compound & symmetry & theory & result \\
\hline
NaLi2Mn(CO3)(PO4) & P-1 & HSE06 hybrid DFT & sizes of the largest moments within atomic spheres (Mn) 4.17 μB \\
monoclinic MnTa₂Se₆ & C2/m & r2SCAN+rVV10 & site moments (Mn) 3.39 μB; site moments (Ta) 0.16 μB \\
SrAu3 & Pmmm & r2SCAN meta-GGA & absorption of a small sphere in water (400 to 700 nm) 16 μm²/μm³; absorption of a small sphere in water (700 to 1350 nm) 11 μm²/μm³ \\
CaCuSbTe3 & P21/m & r2SCAN+rVV10 & electrons per atom (filled shells, Cu 3d) 9.8; band centre from the valence band top (filled shells, Cu 3d) -2.43 eV; electrons per atom (filled shells, Sb 5s) 1.9; band centre from the valence band top (filled shells, Sb 5s) -9.09 eV; electrons per atom (filled shells, Sb 5p) 2.6; electrons per atom (filled shells, Te 5s) 1.8 \\